Compound, Symmetry, Functional, Remark, Electron band mass [mₑ]
W3MoSe4Te3S, Pm, LDA, doubtful, 0.44